| crystal | space group | system | method | remark | result |
|---|---|---|---|---|---|
| Sc$_{4}$AuCu$_{2}$Cd | #166 | - | WC | - | density of states N(E) averaged over approximately E$_{F}$ ± 0.4 eV 0.901 states/eV per atom |
| CaCu$_{2}$O$_{3}$ | #59 | - | LAK | - | density of states N(E) averaged over approximately E$_{F}$ ± 0.4 eV 0.279 states/eV per atom |
| CoNiSi$_{2}$ | #25 | 3 + 3 superlattice | r2SCAN | - | density of states N(E) averaged over approximately E$_{F}$ ± 0.4 eV 0.263 states/eV per atom; spin polarisation in the vicinity of the Fermi level -27.57 %; highest spin moment of any atom 0.577 Bohr magnetons |
| TiNbFe$_{3}$Pt$_{3}$ | #47 | 2 + 2 superlattice | r2SCAN | doubtful | density of states N(E) averaged over approximately E$_{F}$ ± 0.4 eV 0.512 states/eV per atom; spin polarisation in the vicinity of the Fermi level -67.85 %; highest spin moment of any atom 2.796 Bohr magnetons |
| Ti$_{2}$CuAl$_{2}$ | #107 | - | optB88-vdW | - | density of states N(E) averaged over approximately E$_{F}$ ± 0.4 eV 0.709 states/eV per atom |
| Hf$_{4}$ZnSn | #129 | 2 + 2 superlattice | HSE06 | - | density of states N(E) averaged over approximately E$_{F}$ ± 0.4 eV 0.467 states/eV per atom |
| BaRh3Pb2 | P6/mmm | - | LDA (VWN) | - | density of states N(E) averaged over approximately E$_{F}$ ± 0.4 eV 0.506 states/eV per atom |
| HfTaO4 | P2/m | - | r2SCAN+D3(BJ) | - | density of states N(E) averaged over approximately E$_{F}$ ± 0.4 eV 0.572 states/eV per atom |
| Ti$_{4}$Ir | #87 | - | PBEsol | - | density of states N(E) averaged over approximately E$_{F}$ ± 0.4 eV 1.253 states/eV per atom |
| Zr$_{2}$MoWSe$_{8}$ | #6 | 2 + 2 superlattice | HSE06+D3(BJ) | - | density of states N(E) averaged over approximately E$_{F}$ ± 0.4 eV 0.337 states/eV per atom |
| ordered CoSi$_{0.5}$Ge$_{0.5}$ | #6 | 4 + 4 superlattice | LDA | - | density of states N(E) averaged over approximately E$_{F}$ ± 0.4 eV 0.629 states/eV per atom |
| Mg$_{2}$Ag$_{3}$Hg | #164 | - | r2SCAN | - | density of states N(E) averaged over approximately E$_{F}$ ± 0.4 eV 0.251 states/eV per atom |
| BaSrMg$_{2}$Co$_{2}$Ga$_{4}$ | #123 | 2 + 2 superlattice | HSE06 | - | density of states N(E) averaged over approximately E$_{F}$ ± 0.4 eV 0.472 states/eV per atom |
| TiNb | #187 | 3 + 3 superlattice | r2SCAN | - | density of states N(E) averaged over approximately E$_{F}$ ± 0.4 eV 1.314 states/eV per atom |
| CaLaSe$_{2}$ | #123 | - | PBEsol | - | density of states N(E) averaged over approximately E$_{F}$ ± 0.4 eV 0.363 states/eV per atom |
| PdPtNi2Ge2 | P4mm | 1 + 1 superlattice | r2SCAN | - | density of states N(E) averaged over approximately E$_{F}$ ± 0.4 eV 0.225 states/eV per atom |
| CdHfPd2 | Fm-3m | - | rSCAN | - | density of states N(E) averaged over approximately E$_{F}$ ± 0.4 eV 0.547 states/eV per atom |
| W2RhAg | P4/mmm | - | HSE06 | - | density of states N(E) averaged over approximately E$_{F}$ ± 0.4 eV 0.634 states/eV per atom |
| Ti$_{3}$Ag$_{3}$Pt$_{2}$ | #166 | 2 + 2 superlattice | mBEEF | doubtful | density of states N(E) averaged over approximately E$_{F}$ ± 0.4 eV 0.909 states/eV per atom |
| RhSnPb | #32 | 2 + 2 superlattice | WC | - | density of states N(E) averaged over approximately E$_{F}$ ± 0.4 eV 0.452 states/eV per atom |
| MoAs$_{2}$ | #12 | - | mBEEF | - | density of states N(E) averaged over approximately E$_{F}$ ± 0.4 eV 0.360 states/eV per atom |
| TaNbWAl | #99 | 1 + 1 superlattice | PBEsol | - | density of states N(E) averaged over approximately E$_{F}$ ± 0.4 eV 0.644 states/eV per atom |
| Ti6TaNb | Pmm2 | 1 + 1 superlattice | LDA | - | density of states N(E) averaged over approximately E$_{F}$ ± 0.4 eV 1.414 states/eV per atom |
| FePdNi4 | P-3m1 | 1 + 1 superlattice | MGGAC | - | density of states N(E) averaged over approximately E$_{F}$ ± 0.4 eV 0.939 states/eV per atom; spin polarisation in the vicinity of the Fermi level -68.13 %; highest spin moment of any atom 2.969 Bohr magnetons |